DFT results

[optPBE-vdW] Zr-Fe-Cu compound Zr3FeCu in C2/m (remark: doubtful: it includes the strain energy of another functional's geometry): energy of formation = -0.13 eV per atom
[hybrid DFT (HSE06)] vanadium tin sulfide (VSnS4) in P21/c: density of states within about 0.4 eV of the Fermi level = 0.223 states/eV per atom, spin polarisation near the Fermi level = 21.03 %, largest spin moment on one atom = 1.752 μB
[SG4] zirconium tantalum carbide (ZrTaC2) in P3m1, Hf(Ta) defect (site 2 of 3), 1 in 9: density of states within about 0.4 eV of the Fermi level = 0.264 states/eV per atom
[vdW-DF-cx] Mg-Pt-Al compound MgPt6Al in P4/mmm, neutral Mg(Pt) defect (next to 4 Al and 8 Pt), 32-atom cell: density of states within about 0.4 eV of the Fermi level = 0.637 states/eV per atom